Simulation summary

At the DFT (r2SCAN) level, Sr2Ag2ZrSe4S (space group Cm) shows a ΔHf of -1.5 eV atom⁻¹.